Computed values

compound  space group  functional  result
Rb<sub>3</sub>CoO<sub>3</sub>  P6<sub>3</sub>/m  r²SCAN+U  Co local moment 2.65 Bohr magnetons; O local moment 0.32 Bohr magnetons
Mg<sub>3</sub>Ir<sub>3</sub>Zn<sub>2</sub>B  P-62m  r2SCAN meta-GGA  unscreened Drude plasma energy 3.72 eV; minimum unscreened plasma energy over polarizations 3.53 eV; lowest plasmon energy 0.91 eV; interband threshold energy E<sub>ib</sub> 0.86 eV; optical transparency window width ΔE above the plasmon 0.00 eV; solar absorptance of an opaque sample 49 %